DFT results

* amorphous InGaZnO4, In atom (bonded to 5 O; 3.06 Å from the defect) at an O vacancy holding two H (charge +2; as one H on metal and a hydroxyl; the missing O was bonded to 3 In; nearest metals In at 2.0 Å, In at 2.1 Å, In at 2.3 Å, Zn at 3.1 Å and In at 3.2 Å): r2SCAN (remark: such values missed their lab check, which had only other elements; a learned potential made the glass) C_Q(¹¹⁵In) 292 MHz, asymmetry ηQ of the quadrupole coupling tensor 0.44